Within r2SCAN meta-GGA, an O vacancy holding one H (charge 0; with one electron trapped on metals) in amorphous In-Ga-Zn oxide (In:Ga:Zn = 2:1:3) (remark: not checked against measurements; a learned potential made the glass; such forms are almost never the stable ones; most sites may ionize in a larger cell; some sites aren't minima in HSE06; some sites have a separate and much higher structure than the next lower charge's) is found to have a SD of the complete ESR hyperfine pattern from In, Ga and H (10-site average) of 235.1 mT, a smallest overall electron spin resonance rms line width due to In, Ga and H hyperfine structure among 10 sites of 18.9 mT, a highest root-mean-square width of the overall ESR hyperfine envelope from In, Ga and H nuclei among 10 sites of 519.3 mT and a site-to-site variability (1σ) of the overall EPR envelope width, taken as a standard deviation, from In, Ga and H hyperfine structure (10 sites) of 175.6 mT.
C-site B at the (111) ISF in cubic C [Fd-3m] (charge 0, with its carrier, as in a heavily doped crystal) was studied in r²SCAN (VASP), where its Bader charge on B at the site closest to the fault plane equals 2.0 e, its distance from B on the site closest to the fault plane to its nearest C neighbor equals 1.591 Å, its B off-site displacement (site nearest the fault plane) equals 0.01 Å, its QTAIM charge of B at a site remote from the fault equals 2.0 e, its minimum B–C distance far from the fault plane equals 1.573 Å and its distance of the B atom from its ideal site in the bulk-like region far from the fault equals 0.01 Å.
Within TASK, an oxygen vacancy with F added, close to the interface between SiO₂ and Si(001) (model 3) (1.8 Å into the amorphous SiO2 from interface 1) (remark: one site in one model; shallow levels aren't counted; its depth differs with its charge) is found to have a stable defect charge at E_F − E_V = 0, with E_V that of Si of 1 e and a q at E_F = E_CBM of Si of -1 e.
Within rev-vdW-DF2 with HSE06 band edges, I on S's site in Zn4SeS3 [P-43m] (an ordered alloy, with the pure elements as reservoirs) (remark: not converged with the cell's size; not checked against measurements) is found to have a formation energy (E_F = E_g/2) of 1.30 eV and a q minimizing the formation energy E_f(q) at E_F = E_g/2 above the VBM of 1 e.
Within TASK, O vacancy in the vicinity of the a-Al₂O₃/a-ZrO₂ interface (0.1 Å into the amorphous Al2O3 from interface 1) (remark: one site in one model; a metastable level in HSE06; the same calculation in HSE06 missed its lab check) is found to have a defect level (+1/0) above E_V of a-ZrO₂ of 2.92 eV.
Within transition-state theory on HSE06-D3(BJ)//r²SCAN+rVV10, the reaction GeH4(g) → GeH3* + H* (dissociative adsorption; GeH3 goes to the C atom and H to the Si atom) at two bonded surface atoms (bare Si and bare C) on otherwise hydrogen-terminated 4H-SiC(11-20) surface (1.07 nm² cell) (remark: r2SCAN+rVV10 missed its lab check on barriers) is found to have a log10(r/s⁻¹) per free site from the gas at 1 Torr and 1100 °C of 3.6, a log10(r/s⁻¹) per free site from the gas at 1 Torr and 1350 °C of 3.6, a log10(r/s⁻¹) per free site from the gas at 1 Torr and 1600 °C of 3.5, a log10 of the rate constant (s⁻¹) for reaction from the adsorbed state at 1100 °C of 10.6, a log10 of the rate constant (s⁻¹) for reaction from the adsorbed state at 1350 °C of 10.7 and a log10 of the rate constant (s⁻¹) for reaction from the adsorbed state at 1600 °C of 10.8.
An O atom (bonded to 1 Ga and 3 Zn; 2.79 Å from the defect) at interstitial H (charge -1; as a hydroxyl; nearest metals Zn at 2.3 Å, Zn at 2.4 Å, Zn at 2.4 Å, Zn at 2.7 Å and Ga at 2.9 Å) in amorphous Ga-Zn oxide (Ga:Zn = 1:2) was studied in r2SCAN meta-GGA (remark: such values missed their lab check; a learned potential made the glass; it may ionize in a larger cell; metals trap two of the electrons, and in HSE06 such forms are almost never as stable as charge +1; includes a lasting rearrangement of the glass), where its ¹⁷O quadrupolar coupling constant C_Q equals -1.28 MHz and its quadrupolar asymmetry parameter η_Q equals 0.57.
An O atom (bonded to 2 In and 1 Zn; to 2 In and 2 Zn without the defect; 2.89 Å from the defect) at an O vacancy holding one H (charge -1; as H on metal; the missing O was bonded to 3 In and 1 Zn; nearest metals Zn at 1.8 Å, In at 1.9 Å, Zn at 2.0 Å, In at 2.8 Å and In at 3.7 Å) in a-InZnO (In:Zn = 1:3) was studied in r2SCAN meta-GGA (remark: not checked against measurements; a learned potential made the glass; it may ionize in a larger cell; metals trap two of the electrons, and in HSE06 such forms are almost never as stable as charge +1; includes a lasting rearrangement of the glass; without the cell's charged background, about 0.2 eV higher per unit of positive charge; with the core hole its sign may differ), where its initial-state O 1s core-level shift (CLS) from the mean O binding energy in the defect-free film equals -0.37 eV and its defect-induced initial-state shift in the O 1s binding energy of the same atom equals -0.33 eV.
Within r2SCAN meta-GGA, vacancy-mediated migration of La in cubic CoSi₂ [Fm-3m] (on Si's site, paired with a vacancy of Si) (remark: a structure wasn't relaxed in its final electronic state) is found to have a q_Bader(La) at the transition state of 1.27 e, a m_La at the TS of 0 Bohr magnetons, a relaxation volume ΔV_rel at the transition state of 13.8 Å^3, a shortest La-Co interatomic distance at the saddle point of 2.68 Å and a shortest La-Si interatomic distance at the saddle point of 2.78 Å.
Substitutional As complexed with substitutional Pt in Si (in its lowest form at each charge) was studied in HSE06 hybrid DFT, where its charge-state +1 relaxation volume, Fermi level pinned to the valence band edge equals 0.1 Å^3, its relaxation volume in charge state +1 with the Fermi level at the conduction band minimum equals -2.8 Å^3, its change in formation energy per unit tensile biaxial strain in the (001) plane for charge state +1 with the Fermi level at the valence band maximum equals 0 meV/%, its rate of change of the formation energy with uniaxial-stress tensile strain along [110], q = +1, Fermi energy at the valence band edge, lowest value over orientations equals -64 meV/% and its max. dE_f/dε over orientations (uniaxial stress ∥ [110], tensile ε > 0, q = +1, E_F = E_VBM) equals 64 meV/%.
The ligand transfer F* + Si(CH3)4 → CH3* + SiF(CH3)3, which hands CH3 to the added Zr atom (originally bonded to 6 F) on β-ZrF₄(100) with one added ZrF₄ unit (1.54 nm² cell) was studied in r²SCAN+rVV10, where its new C–Zr bond length in the product equals 2.18 Å.
The recoil ejection of Si(NH2) from the surface of rearranged form of α-cristobalite SiO2(101) with NH2 (kick along the outward normal to the group Si(NH2) as a whole, which has 3 Si-O bonds to the surface and whose Si lies 2.35 Å below the highest atom, 1.63 nm² cell at 0 K) was studied in HSE06 on r²SCAN geometries (remark: not checked against measurements), where its energy cost of removing a neutral Si(NH₂) group with both fragment and surface held rigid equals 15.67 eV.